{"compound": "amorphous In-Zn oxide (In:Zn = 1:5)", "system": "78 O atoms, defect-free, quenched sample 3", "method": "DFT (r2SCAN)", "remark": "not checked against measurements; a learned potential made the glass", "atom-to-atom spread (1σ) of the initial-state O 1s shift [eV]": 0.29, "minimum initial-state O 1s binding energy shift relative to the mean [eV]": -0.73, "maximum initial-state O 1s binding-energy shift relative to the mean over these atoms [eV]": 0.75}
{"compound": "amorphous gallium zinc oxide with an atomic Ga:Zn ratio of 1:5", "system": "78 O atoms, pristine, quenched model 5", "method": "DFT (r2SCAN)", "remark": "not checked against measurements; a learned potential made the glass", "atom-to-atom spread (1σ) of the initial-state O 1s shift [eV]": 0.33, "minimum initial-state O 1s binding energy shift relative to the mean [eV]": -0.92, "maximum initial-state O 1s binding-energy shift relative to the mean over these atoms [eV]": 0.86}